First-principles data

Al3B2P4As [Cm, no. 8] by PBEsol (remark: without LO-TO splitting) → ω_max(Γ) 700 cm-1
YCd2BiO6 [R3] by M05-2X (remark: doubtful) → computed width of the largest electronic gap close to E_F 5.886 eV
ScHfPt6 [P4/mmm] by r2SCAN → density of states within about 0.4 eV of the Fermi energy 0.431 states/eV per atom
CrTiHf2N4 (100) [I-4m2, no. 119], 6.6 Å thick layer by WC (remark: doubtful: it includes the strain energy of another functional's geometry) → surface energy γ 1.59 J m⁻²
Hf3Pd4 [R-3], Mo substituting for Hf, 1 in 12 by PBEsol → cell length a 12.43 angstrom, length of lattice vector c 5.494 angstrom, ⟨d⟩ from the doped site to its 10 NNs 2.827 angstrom, volume change per atom -1.223 %
Au3Ba2Ge [Pmm2, no. 25], palladium atom occupying a gold lattice site (PdAu) (next to 3 Au), dopant: Pd, 16.7% by HSE06 → density of states within about 0.4 eV of the Fermi energy 0.400 states/eV per atom
Hf2Se3 [C2/c] by PBEsol → elastic-constant Debye temperature T_D 278.1 K
In3Al2GaN5As [Cm] by r2SCAN → density of states within about 0.4 eV of the Fermi energy 0.074 states/eV per atom, energy relative to the composition-weighted average of In3Ga3N5As and In3Al3N5As in their Cm forms -11.70 meV atom⁻¹
Ir3MoZr4 [I4/mmm, no. 139], neutral zirconium-site vacancy (VZr), 32-atom simulation cell, with respect to the elemental phases by PET-OMat-S (machine-learned potential) → formation energy 3.56 eV
AgAl [Fmm2], Cu substituting for Ag (site 2 of 4), 1 in 12 by r²SCAN+SOC → substitutional energy -0.13 eV
AlPtFeHf [F-43m, no. 216], gallium atom occupying an aluminum lattice site (GaAl), 1/8 substitution by PBEsol+DMFT → maximum dynamically screened moment of a d shell in the paramagnetic state 1.272 μ_B, max. instantaneous d moment 1.965 μ_B
Pt2Ir [P-3m1, no. 164], ruthenium atom occupying an iridium lattice site (RuIr), 1/9 substitution by HSE06 → density of states within about 0.4 eV of the Fermi energy 1.008 states/eV per atom
Ga8Sr3 [C2/m, no. 12], tin atom occupying a gallium lattice site (SnGa) (site 2 of 4), 1/24 substitution by vdW-DF-cx → density of states within about 0.4 eV of the Fermi energy 0.357 states/eV per atom
Pb5Co11 [Pm-3m, no. 221] by PBEsol+DMFT → computed band gap 0.00 eV
AuMgBa [P31m, no. 157], neutral magnesium self-interstitial (Mg_i), 27-atom supercell by r²SCAN+SOC → density of states within about 0.4 eV of the Fermi energy 0.587 states/eV per atom
Nb3Ta4 [R-3m, no. 166], neutral tantalum-site vacancy (VTa) (next to 4 Nb and 4 Ta), 28-atom supercell by optB88-vdW → density of states within about 0.4 eV of the Fermi energy 1.254 states/eV per atom
Al2Ag2SeS3 [C2, no. 5] by WC (remark: doubtful: it includes the strain energy of another functional's geometry) → E_form -0.74 eV/atom
PtTi3 [Pm-3n, no. 223], iridium atom occupying a titanium lattice site (IrTi), 1/24 substitution by HSE06 → density of states within about 0.4 eV of the Fermi energy 0.729 states/eV per atom
KInS [Cmcm], (001) surface, 9.0 Å film by PBEsol → surface energy γ 0.23 J m⁻²
Sn2RhHf6 [P-62m, no. 189], niobium atom occupying a hafnium lattice site (NbHf) (13-fold site), 1/18 substitution by rev-vdW-DF2 (remark: doubtful: it includes the strain energy of another functional's geometry) → substitutional energy 0.47 eV
ZrHf5Sc2N8 [I4/mmm, no. 139] by r2SCAN → mean atomic volume 11.5 Å^3/atom
Ta2Mn [I4/mmm], (001) surface, 4.8 Å film by PBEsol+DMFT → computed band gap 0.00 eV
PdNi4Cu3 [P2/c] by r²SCAN+rVV10 → density of states within about 0.4 eV of the Fermi energy 0.874 states/eV per atom, maximum local spin moment 0.721 μ_B
InFe4Ta [F-43m, no. 216], neutral indium-site vacancy (VIn), 24-atom simulation cell, with respect to the elemental phases by PBEsol → formation energy 2.59 eV
PtTiO4 [I41md, no. 109] by BEEF-vdW → harmonic mean of the directional hole effective masses 1.482 m_e
Pb3MgS4 (11-20) [R-3m, no. 166], 4.0 Å thick layer by HSE06 → mean nearest-neighbor separation 2.603 angstrom, slab thickness between the outermost nuclei 2.198 angstrom, shortest interatomic distance 2.500 angstrom
CaIr4Si2 [P42/mnm], (001) surface, 5.7 Å film by r2SCAN → density of states within about 0.2 eV of the Fermi energy 0.766 states/eV per atom
ZnPt6Sb [Fm-3m, no. 225], neutral zinc-site vacancy (VZn), 32-atom simulation cell, with respect to the elemental phases by HSE06 (remark: doubtful: it includes the strain energy of another functional's geometry) → formation energy 2.35 eV
ScTi2VO6 [R3], neutral Ti vacancy (site 2 of 2), 40-atom cell by r2SCAN → mean outward relaxation of the nearest neighbours around the defect 0.205 angstrom, largest displacement magnitude among host-lattice atoms 0.323 angstrom
Ti3Cu2Ga [P4/mmm], Al substituting for Ga, 1 in 4 by r2SCAN → cell length a 2.794 angstrom, length of lattice vector c 11.18 angstrom, ⟨d⟩ from the doped site to its 12 NNs 2.787 angstrom, volume change per atom 0.264 %
CrPdAs [P-62m], (10-10) surface, 11.2 Å film by PBEsol → vacuum work function 4.60 eV
Cu3NiPt (110) [Imm2, no. 44], 8.4 Å thick layer by r2SCAN → mean nearest-neighbor separation 2.493 angstrom, slab thickness between the outermost nuclei 6.483 angstrom, shortest interatomic distance 2.456 angstrom